Simulation summary

compound, space group, functional, result
NbIr3Al2, P4/mmm, DFT (r2SCAN), ρ 14.07 g/cm³; ⟨dNN⟩ 2.615 angstrom; lattice constant a 2.919 angstrom; c-axis lattice parameter 10.03 angstrom; average nearest-neighbor distance at the 12-coordinate Nb site 2.852 angstrom
tetragonal Mo2WSiN2, "P4mm, #99", DFT (r2SCAN), ρ 10.13 g/cm³; ⟨dNN⟩ 2.212 angstrom; lattice constant a 2.888 angstrom; c-axis lattice parameter 8.486 angstrom
tetragonal ordered Hf2.5Zr0.5Rh2, "P4/mmm, #123", DFT (r2SCAN), ρ 12.79 g/cm³; ⟨dNN⟩ 2.831 angstrom; lattice constant a 3.290 angstrom; c-axis lattice parameter 16.74 angstrom; average nearest-neighbor distance at the 14-coordinate Zr site 3.236 angstrom
cubic Zr3Si, "Pm-3m, #221", DFT (r2SCAN), ρ 6.279 g/cm³; ⟨dNN⟩ 3.044 angstrom; lattice constant a 4.305 angstrom; average nearest-neighbor distance at the 12-coordinate Zr site 3.044 angstrom